bare bixbyite-type Y2O3(111), top Y atom (originally bonded to 5 O) carrying 1 tfac (the surface has 1 H on its O atoms; tfac = trifluoroacetylacetonate), 1.94 nm² cell by r²SCAN+rVV10 (remark: a state may be metastable) -> Bader charge of the Y atom 2.21 e, total Bader charge of the ligands -0.92 e, outward displacement of the Y atom 0.03 Å, length of the Y atom's shortest bond to the surface 2.15 Å, number of the Y atom's remaining bonds to the surface 5
P42/mnm phase of SnO2 in which fluorine substitutes for 1.56% of the oxygen atoms (8.6×10²⁰ dopants per cm³), periodic array of neutral dopants, at the undoped r2SCAN lattice, no spin-orbit coupling by TASK on r²SCAN geometries (remark: not checked against measurements) -> shift of the valence band edge on doping (aligned at the host's cores) -0.032 eV, spectral weight kept by the valence band edge 97 %, share of the valence band edge on F 0.1 %, shift of the conduction band edge on doping (aligned at the host's cores) -0.091 eV, spectral weight kept by the conduction band edge 99 %, share of the conduction band edge on F 0.4 %
gaseous CHICO, 10 Pa in 100 Pa of N2 by unimolecular rate theory on CCSD(T)//PBE0-D3(BJ) (remark: the same calculation in ωB97M-V missed its lab check on main-group rates; faster routes may be missing) -> log10 of an upper bound on the total one-step unimolecular decomposition rate in s⁻¹ (100 °C) -18.2, log10 of an upper bound on the total one-step unimolecular decomposition rate in s⁻¹ (200 °C) -11.8, log10 of an upper bound on the total one-step unimolecular decomposition rate in s⁻¹ (300 °C) -7.7, log10 of an upper bound on the total one-step unimolecular decomposition rate in s⁻¹ (400 °C) -4.8, temperature at which an upper bound on the total one-step unimolecular decomposition rate reaches 0.01 s⁻¹ 545 °C
InGaZnO4 in a low-density amorphous state at 5.24 g/cm³, O atom (neighbours In at 2.11 Å (which has 4 O), In at 2.14 Å (4 O), In at 2.20 Å (5 O), In at 2.32 Å (6 O); 3.58 Å from the defect) at an O vacancy holding one H (charge 0; as H on metal; the missing O was bonded to 2 In and 1 Zn; nearest metals In at 1.8 Å, In at 1.9 Å, Zn at 2.2 Å, Zn at 2.5 Å and In at 3.5 Å) by HSE06 on r²SCAN geometries (remark: not checked against measurements; a learned potential made the glass; this form is never the stable one in HSE06) -> isotropic ¹⁷O hyperfine coupling -40.3 MHz, principal ¹⁷O hyperfine value (smallest in size) -31.8 MHz, principal ¹⁷O hyperfine value (middle in size) -31.9 MHz, principal ¹⁷O hyperfine value (largest in size) -57.3 MHz
wurtzite GaN with Zn on 8.33% of the cation sites and Zr on 8.33% of the cation sites, (0001) film at -2% biaxial strain, one quasi-random Ga40Zn4Zr4N48 cell by DFT-LDA (remark: the same calculation in r2SCAN+rVV10 missed its lab check) -> optical permittivity perpendicular to c 6.01, optical permittivity along c 6.40
oxygen vacancy with incorporated nitrogen near the interface between amorphous Al2O3 and the amorphous InGaZn4O7 beneath it, 6.4 Å into the amorphous InGaZn4O7 from interface 1 by HISS (remark: one site in one model; a metastable level in HSE06; the glass itself may hold the carrier; includes a wider rearrangement of the stack; the same calculation in HSE06 missed its lab check) -> transition level above valence band of amorphous InGaZn4O7 (+1/0) 2.54 eV
SiCl2(CH3)2 adsorbate on Ni(111) by rev-vdW-DF2 (remark: this method missed its lab check on binding energies) -> harmonic free energy of adsorption at 10 Pa (200 °C) 0.66 eV, harmonic free energy of adsorption at 10 Pa (300 °C) 0.90 eV, harmonic free energy of adsorption at 10 Pa (400 °C) 1.14 eV
gas-phase dissociative ionization e⁻ + SiMe(NMe2)3 → SiMe(NMe2)2⁺ + NMe2 + 2 e⁻ by ωB97M-V//ωB97X-D3(BJ) (remark: not checked against measurements) -> thermochemical threshold energy at 0 K 9.28 eV
the reaction HCl* → Cl* + H* on Al-terminated Al3Ta(110) by rev-vdW-DF2 (remark: this method missed its lab check) -> activation barrier from the adsorbed reactant 0.15 eV, energy of the transition state relative to the gas-phase reactant -0.13 eV
an O vacancy in amorphous In-Ga-Zn oxide (In:Ga:Zn = 2:1:1), mean over samples by DD-PBE0 + transition-state theory with r²SCAN prefactors (remark: a learned potential made the glass; not checked against measurements) -> activation energy of the defect's diffusivity (charge +2, 100 to 400 °C) 1.29 eV
reaction CO* → C* + O* on Ni/Si-terminated NiSi(111) precovered with 13.0 Si per nm², 1.16 nm² cell by RPBE//rev-vdW-DF2 (remark: the surface itself rearranges) -> reverse activation barrier from the separately adsorbed products 1.94 eV, energy of the transition state relative to the gas-phase reactant 1.11 eV
Si dangling bond with mixed Ge/O/Si backbonding near the interface of a HfO2/SiO2 stack on Si0.75Ge0.25(001) pseudomorphic to Si, 0.6 Å into the Si0.75Ge0.25 from interface 1, the upper (001) face of Si0.75Ge0.25 against SiO2, total charge 0, reaction: Si-F + H2O → Si-OH + HF by HISS (remark: one path at one site in one model; the molecule starts bonded to another atom; more than one step, with one saddle converged; not checked against measurements) -> forward barrier 3.43 eV
gas-phase release of a singly charged fluorine cation from SiFBr2I⁺ to form SiBr2I by ωB97M-V//ωB97X-D3(BJ) (remark: not checked against measurements) -> dissociation energy at 0 K 13.90 eV
adsorbed layer of SiH3 on Si-terminated Mo5Si3(110), 1.01 nm² cell by r²SCAN+rVV10//rev-vdW-DF2 (remark: not checked against measurements) -> mean formation energy per adsorbate (1.0 per nm², against SiH4(g) and H2(g)) -1.38 eV, mean formation energy per adsorbate (2.0 per nm², against SiH4(g) and H2(g)) -1.34 eV, mean formation energy per adsorbate (3.0 per nm², against SiH4(g) and H2(g)) -1.28 eV, mean formation energy per adsorbate (5.0 per nm², against SiH4(g) and H2(g)) -1.01 eV, mean formation energy per adsorbate (6.0 per nm², against SiH4(g) and H2(g)) -0.95 eV, mean formation energy per adsorbate (7.0 per nm², against SiH4(g) and H2(g)) -0.81 eV
amorphous Al2O3 on amorphous InGaZnO4, Zn atom (bonded to 5 O at 2.03 to 2.30 Å; 7.1 Å into the amorphous InGaZnO4 from the interface) in a stack by HSE06 ΔSCF (remark: atoms' shifts narrowly missed their lab check; one small model of the interface) -> core-level Zn 2p binding-energy shift (relative to the mean line inside the amorphous InGaZnO4) 0.34 eV
4H-carborundum (P6_3mc, no. 186), cobalt substituting for silicon (Co_Si), 4H polytype, hexagonal (h) Si site, charge +1 by HSE06 hybrid DFT (remark: from a small supercell, whose images affect the defect strongly) -> on-site force constant of Co (softest direction) 22.4 eV/Å², on-site force constant of Co (intermediate direction) 22.4 eV/Å², on-site force constant of Co (stiffest direction) 22.5 eV/Å²
gas-phase reaction MnCp2 + H2O → MnCp(OH) + CpH by r²SCAN-D4//PBE0-D3(BJ) (remark: not checked against measurements; the saddle lies below the separated products; a ground state's spin is unsure; the barrier from the reactants' complex may be much higher) -> activation enthalpy at 298 K (one step, from separated reactants) 11.8 kJ/mol
bare W(110), full inhibitor layer of diethyl disulfide (bound by Et2S2 → 2 C2H5S*), 1.48 nm² cell, 2.7 molecules per nm² by r²SCAN+rVV10 -> work function 2.73 eV
Se-substitutional C in freestanding ML InSe by rev-vdW-DF2 (remark: a lower bound, as the guest's own compounds aren't counted; not checked against measurements) -> formation energy when neutral (In-rich, with C from graphite) 3.76 eV, formation energy when neutral (Se-rich, with C from graphite) 4.65 eV
Si(111) with top-site H termination (one H per top Si atom) and 5.2 F per nm² substituted for H, 1.15 nm² cell by rev-vdW-DF2//r²SCAN+rVV10 (remark: r2SCAN+rVV10 missed its lab check on level shifts) -> shift of the vacuum level from the unmodified surface (against the potential deep in the slab) 1.21 eV
gas-phase reaction SiH3F → SiHF + H2 by CCSD(T)//PBE0-D3(BJ) (remark: not checked against measurements) -> reaction enthalpy at 298 K 202.5 kJ/mol
reaction [FeCl(H2O)5]²⁺ ⇌ [FeCl(OH)(H2O)4]⁺ + H⁺ in aqueous solution by ωB97M-V/C-PCM//B3LYP-D4 with no outer waters and a literature proton hydration energy (remark: the same calculation in ωB97M-V/SMD missed its lab check) -> pKa at 25 °C -9.2
Ti + Hf system (two neutral atoms in free space), lowest electronic state found, head-on collision, by centre-of-mass energy by scalar-relativistic PBE0 (remark: not checked against measurements) -> distance of closest approach (at 300 eV) 0.834 Å, distance of closest approach (at 1000 eV) 0.614 Å, distance of closest approach (at 3000 eV) 0.4405 Å
Σ17 (410)[001] symmetric tilt grain boundary in bcc Ta by r2SCAN meta-GGA -> shortest Ta-Ta distance 2.64 Å
gaseous Mo(C2H4)(CO)5, name: pentacarbonyl(ethylene)molybdenum by ωB97M-V without VV10//ωB97X-D3(BJ) (remark: not checked against measurements) -> mean static electronic polarizability 22.2 Å³
the Σ75 (7-51)[11-2] symmetric tilt grain boundary in rock-salt HfN by r2SCAN meta-GGA (remark: not checked against measurements) -> work of separation 3.14 J/m²
a parallel bilayer of H-MoTe2 in AbA BcB stacking, under a vertical pressure of 4 GPa, sites lettered from the bottom, anions in capitals by rev-vdW-DF2 (remark: not checked against measurements) -> electrostatic potential step (vacuum above minus below) -103.3 mV, interlayer shear mode of rigid layers 25.7 cm-1, interlayer breathing mode of rigid layers 40.8 cm-1, splitting of the top two valence bands at K 131 meV, mean electrostatic potential at the upper layer's atoms minus the lower's -97.2 mV
Te diffusion within the Σ5 symmetric tilt grain boundary with (310) boundary plane and [001] tilt axis in fcc Ag by RPBE (remark: the same calculation in r2SCAN missed its lab check) -> segregation energy from its most stable site in bulk Ag (negative if bound) -0.47 eV
hydroxylated bixbyite In2O3(111), with 3.4 bridging OH per nm², band of the Si-O stretch of O bonded to two In and Si (one mode per cell) at the reacting site after the step O-H* + SiMe3(NMe2) → O-SiMe3* + HNMe2, 1.8 nm² cell by r²SCAN+rVV10 (remark: the product may have lower forms) -> mean length of the stretching bonds 1.638 Å
free-standing ZrO2 slab (parent phase: polar orthorhombic Pca21, orientation: (001), cation layers: 6), polar axis c, with 1 × (F⁻ added on the positive face and O replaced by F on the negative face) per 27 Å² cell by r²SCAN+rVV10 (remark: not checked against measurements) -> mean bond length of F bound to 2 cations (at the polarization's positive face) 2.25 Å, mean Bader charge of F bound to 2 cations (at the polarization's positive face) -0.79 e, mean bond length of O bound to 2 cations (at the polarization's positive face) 2.02 Å, mean Bader charge of O bound to 2 cations (at the polarization's positive face) -1.29 e, mean bond length of O bound to 3 cations (at the polarization's positive face) 2.17 Å, mean Bader charge of O bound to 3 cations (at the polarization's positive face) -1.26 e
Co–Cl bond cleavage in adsorbed CoCl, leaving Co* and Cl*, on CoSi2(111) with Si termination by harmonic transition-state theory on rev-vdW-DF2 (remark: this method missed its lab check on barriers) -> log10 of the forward rate constant in s⁻¹ (200 °C) 8.1, log10 of the forward rate constant in s⁻¹ (300 °C) 8.9, log10 of the forward rate constant in s⁻¹ (400 °C) 9.5, log10 of the backward rate constant in s⁻¹ (300 °C, per site at unit coverages) 9.0
polar orthorhombic ZrO2 (space group Pca2_1) with 12.5% of the cations replaced by Y and 6.25% of the anions replaced by F, stress-free, one quasi-random Zr28Y4O60F4 cell, single domain, axis 1 the long one and 3 along the polarization as counted from fluorite by r2SCAN meta-GGA (remark: not checked against measurements) -> elastic constant C11 340 GPa, elastic constant C22 365 GPa, elastic constant C33 362 GPa, elastic constant C23 126 GPa, elastic constant C13 104 GPa, elastic constant C12 133 GPa